DFT results

Task: estimate the r2SCAN result for Na3BiMg2O6 in C2/m (at 600 K).
Answer: grain-interior phonon thermal conductivity parallel to a at 100 nm grain size 2.9 W/(m·K), intragrain lattice thermal conductivity along b for a grain size of 100 nm 2.8 W/(m·K) and lattice thermal conductivity along the c axis within a single 100 nm grain 1.8 W/(m·K)

Task: estimate the r2SCAN result for Ga3 Ge2 O14 Sb1 Sr3 in P321, #150 (temp. 300 K).
Answer: grain-interior phonon thermal conductivity parallel to a at 100 nm grain size 1.4 W/(m·K), intragrain lattice thermal conductivity along b for a grain size of 100 nm 1.4 W/(m·K) and lattice thermal conductivity along the c axis within a single 100 nm grain 2.0 W/(m·K)

Task: estimate the r2SCAN result for Ca2 La3 O14 Sb3 in R-3m, #166 (temp. 600 K).
Answer: grain-interior phonon thermal conductivity parallel to a at 100 nm grain size 1.7 W/(m·K), intragrain lattice thermal conductivity along b for a grain size of 100 nm 1.7 W/(m·K) and lattice thermal conductivity along the c axis within a single 100 nm grain 1.5 W/(m·K)

Q: What does r2SCAN+rVV10 give for Sn3TeSe8 in R-3m (at 600 K)?
A: The grain-interior phonon thermal conductivity parallel to a at 100 nm grain size is 2.3 W/(m·K), the intragrain lattice thermal conductivity along b for a grain size of 100 nm is 2.3 W/(m·K) and the lattice thermal conductivity along the c axis within a single 100 nm grain is 0.39 W/(m·K).

Task: estimate the r2SCAN+rVV10 result for ilmenite-type TlSbO3 in R-3, #148 (temp. 300 K).
Answer: grain-interior phonon thermal conductivity parallel to a at 100 nm grain size 4.0 W/(m·K), intragrain lattice thermal conductivity along b for a grain size of 100 nm 4.0 W/(m·K) and lattice thermal conductivity along the c axis within a single 100 nm grain 0.61 W/(m·K)

Task: estimate the r2SCAN result for Sc2CrTeO8 in Cmmm (at 600 K).
Answer: grain-interior phonon thermal conductivity parallel to a at 100 nm grain size 6.3 W/(m·K), intragrain lattice thermal conductivity along b for a grain size of 100 nm 4.7 W/(m·K) and lattice thermal conductivity along the c axis within a single 100 nm grain 8.0 W/(m·K)

Task: estimate the r2SCAN+rVV10 result for As1 Mn1 Se4 in C2/m, #12 (temp. 600 K) (remark: metallic, and in good metals electrons carry most of the heat; the lattice part leaves out scattering by electrons, so may be too high).
Answer: grain-interior phonon thermal conductivity parallel to a at 100 nm grain size 0.56 W/(m·K), intragrain lattice thermal conductivity along b for a grain size of 100 nm 5.0 W/(m·K) and lattice thermal conductivity along the c axis within a single 100 nm grain 5.0 W/(m·K)

Task: estimate the r2SCAN result for Cr1 Pa1 S6 Sr2 in P2_1/c, #14 (temp. 300 K).
Answer: grain-interior phonon thermal conductivity parallel to a at 100 nm grain size 1.4 W/(m·K), intragrain lattice thermal conductivity along b for a grain size of 100 nm 1.6 W/(m·K) and lattice thermal conductivity along the c axis within a single 100 nm grain 1.6 W/(m·K)

Task: estimate the r2SCAN+U result for Mg6 Mn1 O8 V1 in P4/mmm, #123 (temp. 300 K).
Answer: grain-interior phonon thermal conductivity parallel to a at 100 nm grain size 14 W/(m·K), intragrain lattice thermal conductivity along b for a grain size of 100 nm 14 W/(m·K) and lattice thermal conductivity along the c axis within a single 100 nm grain 8.8 W/(m·K)

Task: estimate the r2SCAN+U result for Al3 Cr1 O8 Zn2 in R-3m, #166 (temp. 300 K).
Answer: grain-interior phonon thermal conductivity parallel to a at 100 nm grain size 14 W/(m·K), intragrain lattice thermal conductivity along b for a grain size of 100 nm 14 W/(m·K) and lattice thermal conductivity along the c axis within a single 100 nm grain 15 W/(m·K)

Task: estimate the r2SCAN+rVV10 result for Ca1 Mn8 S16 in P-3m1, #164 (temp. 600 K) (remark: metallic, and in good metals electrons carry most of the heat; the lattice part leaves out scattering by electrons, so may be too high).
Answer: grain-interior phonon thermal conductivity parallel to a at 100 nm grain size 4.0 W/(m·K), intragrain lattice thermal conductivity along b for a grain size of 100 nm 4.0 W/(m·K) and lattice thermal conductivity along the c axis within a single 100 nm grain 0.64 W/(m·K)

Task: estimate the r2SCAN+rVV10 result for ordered Sr0.25Ca0.75Se in P4/mmm, #123 (temp. 600 K).
Answer: grain-interior phonon thermal conductivity parallel to a at 100 nm grain size 3.9 W/(m·K), intragrain lattice thermal conductivity along b for a grain size of 100 nm 3.9 W/(m·K) and lattice thermal conductivity along the c axis within a single 100 nm grain 2.6 W/(m·K)

Q: What does r2SCAN+U give for Ca7 Ir2 Ni1 O12 in R32, #155 (temp. 300 K)?
A: The grain-interior phonon thermal conductivity parallel to a at 100 nm grain size is 1.5 W/(m·K), the intragrain lattice thermal conductivity along b for a grain size of 100 nm is 1.5 W/(m·K) and the lattice thermal conductivity along the c axis within a single 100 nm grain is 2.2 W/(m·K).

Task: estimate the r2SCAN+rVV10 result for Ba4TeS3 in Cmmm (at 600 K).
Answer: grain-interior phonon thermal conductivity parallel to a at 100 nm grain size 1.1 W/(m·K), intragrain lattice thermal conductivity along b for a grain size of 100 nm 0.91 W/(m·K) and lattice thermal conductivity along the c axis within a single 100 nm grain 1.1 W/(m·K)

Q: What does r2SCAN give for durangite (NaAl(AsO4)F) (temp. 300 K)?
A: The grain-interior phonon thermal conductivity parallel to a at 100 nm grain size is 4.8 W/(m·K), the intragrain lattice thermal conductivity along b for a grain size of 100 nm is 4.5 W/(m·K) and the lattice thermal conductivity along the c axis within a single 100 nm grain is 4.0 W/(m·K).

Q: What does r2SCAN give for Hf1 Mg1 O3 in R-3, #148 (temp. 600 K)?
A: The grain-interior phonon thermal conductivity parallel to a at 100 nm grain size is 3.1 W/(m·K), the intragrain lattice thermal conductivity along b for a grain size of 100 nm is 3.1 W/(m·K) and the lattice thermal conductivity along the c axis within a single 100 nm grain is 2.8 W/(m·K).

Q: What does r2SCAN+rVV10 give for AgCu2TaSe4 in P-42m (at 300 K)?
A: The grain-interior phonon thermal conductivity parallel to a at 100 nm grain size is 2.3 W/(m·K), the intragrain lattice thermal conductivity along b for a grain size of 100 nm is 2.3 W/(m·K) and the lattice thermal conductivity along the c axis within a single 100 nm grain is 1.5 W/(m·K).

Task: estimate the r2SCAN result for Ba1 Cu1 F7 Mg1 in P2_1/c, #14 (temp. 300 K).
Answer: grain-interior phonon thermal conductivity parallel to a at 100 nm grain size 1.7 W/(m·K), intragrain lattice thermal conductivity along b for a grain size of 100 nm 1.8 W/(m·K) and lattice thermal conductivity along the c axis within a single 100 nm grain 1.9 W/(m·K)

Q: What does r2SCAN+rVV10 give for Ag1 Ga1 Te2 in R3m, #160 (temp. 300 K) (remark: metallic, and in good metals electrons carry most of the heat; the lattice part leaves out scattering by electrons, so may be too high)?
A: The grain-interior phonon thermal conductivity parallel to a at 100 nm grain size is 1.2 W/(m·K), the intragrain lattice thermal conductivity along b for a grain size of 100 nm is 1.2 W/(m·K) and the lattice thermal conductivity along the c axis within a single 100 nm grain is 0.70 W/(m·K).

Q: What does r2SCAN give for ordered Cd0.8Zn0.2S in R3m, #160 (temp. 300 K)?
A: The grain-interior phonon thermal conductivity parallel to a at 100 nm grain size is 4.2 W/(m·K), the intragrain lattice thermal conductivity along b for a grain size of 100 nm is 4.2 W/(m·K) and the lattice thermal conductivity along the c axis within a single 100 nm grain is 2.7 W/(m·K).

Q: What does r2SCAN+rVV10 give for Br4 Cs2 I2 Pd1 in I4/mmm, #139 (temp. 300 K)?
A: The grain-interior phonon thermal conductivity parallel to a at 100 nm grain size is 0.40 W/(m·K), the intragrain lattice thermal conductivity along b for a grain size of 100 nm is 0.40 W/(m·K) and the lattice thermal conductivity along the c axis within a single 100 nm grain is 0.48 W/(m·K).

Q: What does r2SCAN+U give for Mn1 O6 Te1 Zn2 in C2/c, #15 (temp. 600 K)?
A: The grain-interior phonon thermal conductivity parallel to a at 100 nm grain size is 2.2 W/(m·K), the intragrain lattice thermal conductivity along b for a grain size of 100 nm is 3.1 W/(m·K) and the lattice thermal conductivity along the c axis within a single 100 nm grain is 3.6 W/(m·K).

Q: What does r2SCAN+rVV10 give for wurtz-stannite AgCd2GaSe4 in Pmn21 (at 300 K)?
A: The grain-interior phonon thermal conductivity parallel to a at 100 nm grain size is 0.82 W/(m·K), the intragrain lattice thermal conductivity along b for a grain size of 100 nm is 0.75 W/(m·K) and the lattice thermal conductivity along the c axis within a single 100 nm grain is 0.82 W/(m·K).

Task: estimate the r2SCAN result for Sr3TeO6 in P21/c (at 300 K).
Answer: grain-interior phonon thermal conductivity parallel to a at 100 nm grain size 1.5 W/(m·K), intragrain lattice thermal conductivity along b for a grain size of 100 nm 1.6 W/(m·K) and lattice thermal conductivity along the c axis within a single 100 nm grain 1.7 W/(m·K)